First-principles data

r2SCAN predicts that bulk InAs (F-43m) in which 1.56% of the arsenic sites are occupied by selenium (impurity density 2.8×10²⁰ cm⁻³) (non-SOC calculation, ordered array of charge-neutral dopants, undoped r2SCAN+rVV10 cell parameters) (remark: the same calculation in HSE06 missed its lab check; the sampled k-points may miss some valleys) has an absorption-edge upshift ΔE (undoped host + jellium, same electron concentration n) of 1.287 eV, an optical effective mass of the undoped host with the same number of electrons added in a jellium background of 0.233 m₀ and an unscreened plasma frequency of the undoped host with the same number of electrons in a jellium background of 1.28 eV.
r2SCAN predicts that bulk InAs (F-43m) in which 1.56% of the indium sites are occupied by zinc (impurity density 2.8×10²⁰ cm⁻³) (non-SOC calculation, ordered array of charge-neutral dopants, undoped r2SCAN+rVV10 cell parameters) (remark: the same calculation in HSE06 missed its lab check) has a blue shift of the absorption edge of 0.244 eV, a hole optical effective mass of 0.475 m₀ and an intraband plasma frequency of 0.898 eV.
r2SCAN gives SnO2:Nb (P42/mnm, 4.17% of the Sn sublattice, [Nb] = 1.1×10²¹ cm⁻³) (periodically repeated neutral dopants, lattice constants fixed at the undoped r2SCAN values, no SOC) (remark: the same calculation in HSE06 missed its lab check; dopant states pin the Fermi level, so the carrier count is an estimate) a ΔEBM (pristine host, rigid-band model, equal electron density) of 0.755 eV, an optical effective mass m*_opt from rigidly filling the undoped host's conduction band with as many electrons of 0.310 m₀ and an unscreened plasmon energy of the undoped host at matched electron density in the rigid-band approximation (RBA) of 1.22 eV.
LAK on r2SCAN geometries gives bulk InP (F-43m) in which 1.56% of the indium sites are occupied by cadmium (impurity density 3.1×10²⁰ cm⁻³) (non-SOC calculation, ordered array of charge-neutral dopants, undoped r2SCAN+rVV10 cell parameters) (remark: the same calculation in HSE06 missed its lab check) a rigid-band blue shift of the absorption edge of the undoped host at the same hole density of 0.209 eV, a rigid-band optical mass of the undoped host at the same hole density of 0.537 m₀ and an unscreened plasma energy of the undoped host in the rigid-band approximation at the same hole concentration of 0.887 eV.
LAK on r2SCAN geometries gives InP (F-43m) with C on 3.7% of the P sites (7.3×10²⁰ cm⁻³) (periodic array of neutral dopants, at the undoped r2SCAN+rVV10 lattice, no spin-orbit coupling) (remark: the same calculation in HSE06 missed its lab check) a rigid-band blue shift of the absorption edge of the undoped host at the same hole density of 0.347 eV, a rigid-band optical mass of the undoped host at the same hole density of 0.555 m₀ and an unscreened plasma energy of the undoped host in the rigid-band approximation at the same hole concentration of 1.34 eV.
HSE06 on r2SCAN geometries predicts that Ge (Fd-3m) substitutionally doped with 1.4×10²¹ cm⁻³ Tl (3.12 at.%) (non-SOC calculation, ordered array of neutral impurities, host at its undoped r2SCAN lattice constants, conduction band edge defined at L) (remark: this method missed its lab check) has a rigid-band blue shift of the absorption edge of the undoped host at the same hole density of 0.883 eV, a rigid-band optical mass of the undoped host at the same hole density of 0.318 m₀ and an unscreened plasma energy of the undoped host in the rigid-band approximation at the same hole concentration of 2.44 eV.
HSE06 on r2SCAN geometries gives Sb-substituted ZnO (P63mc, Zn-site dopant fraction 2.78%, dopant concentration 1.2×10²¹ cm⁻³) (neutral impurities periodically arranged on sites of 3m symmetry, undoped crystal's r2SCAN cell dimensions, no spin-orbit interaction) (remark: this method missed its lab check; another form is close in energy, and other methods may prefer it) a ΔEBM (pristine host, rigid-band model, equal electron density) of 1.320 eV, an optical effective mass m*_opt from rigidly filling the undoped host's conduction band with as many electrons of 0.447 m₀ and an unscreened plasmon energy of the undoped host at matched electron density in the rigid-band approximation (RBA) of 1.90 eV.
TASK on r2SCAN geometries predicts that InGaZnO4 (R3m) with Zr on 6.25% of the Zn sites (7.7×10²⁰ cm⁻³) (crystal with Ga and Zn in separate layers, periodic array of neutral dopants, at the undoped r2SCAN lattice, no spin-orbit coupling) (remark: the same calculation in HSE06 missed its lab check) has a ΔEBM (pristine host, rigid-band model, equal electron density) of 1.362 eV, an optical effective mass m*_opt from rigidly filling the undoped host's conduction band with as many electrons of 0.507 m₀ and an unscreened plasmon energy of the undoped host at matched electron density in the rigid-band approximation (RBA) of 2.04 eV.
HSE06 on r2SCAN geometries gives GaAs (F-43m) with Te on 6.25% of the As sites (1.4×10²¹ cm⁻³) (periodic array of neutral dopants, at the undoped r2SCAN lattice, no spin-orbit coupling) (remark: this method missed its lab check) a ΔEBM (pristine host, rigid-band model, equal electron density) of 0.907 eV, an optical effective mass m*_opt from rigidly filling the undoped host's conduction band with as many electrons of 0.235 m₀ and an unscreened plasmon energy of the undoped host at matched electron density in the rigid-band approximation (RBA) of 2.84 eV.
TASK on r2SCAN geometries gives diamond-structure Ge (Fd-3m) in which Al replaces 0.463% of the atoms (N_Al = 2.0×10²⁰ cm⁻³) (non-SOC calculation, ordered array of neutral impurities, host at its undoped r2SCAN lattice constants, conduction band edge defined at L) (remark: the same calculation in HSE06 missed its lab check) a rigid-band blue shift of the absorption edge of the undoped host at the same hole density of 0.332 eV, a rigid-band optical mass of the undoped host at the same hole density of 0.238 m₀ and an unscreened plasma energy of the undoped host in the rigid-band approximation at the same hole concentration of 1.08 eV.
r2SCAN gives InAs (F-43m) with S on 3.7% of the As sites (6.6×10²⁰ cm⁻³) (periodic array of neutral dopants, at the undoped r2SCAN+rVV10 lattice, no spin-orbit coupling) (remark: the same calculation in HSE06 missed its lab check) a ΔEBM (pristine host, rigid-band model, equal electron density) of 1.449 eV, an optical effective mass m*_opt from rigidly filling the undoped host's conduction band with as many electrons of 0.239 m₀ and an unscreened plasmon energy of the undoped host at matched electron density in the rigid-band approximation (RBA) of 1.95 eV.
LAK on r2SCAN geometries gives Ge-substituted GaN (P63mc, Ga-site dopant fraction 2.78%, dopant concentration 1.2×10²¹ cm⁻³) (periodically repeated neutral dopants, lattice constants fixed at the undoped r2SCAN values, no SOC) (remark: the same calculation in HSE06 missed its lab check) a ΔEBM (pristine host, rigid-band model, equal electron density) of 1.488 eV, an optical effective mass m*_opt from rigidly filling the undoped host's conduction band with as many electrons of 0.460 m₀ and an unscreened plasmon energy of the undoped host at matched electron density in the rigid-band approximation (RBA) of 1.91 eV.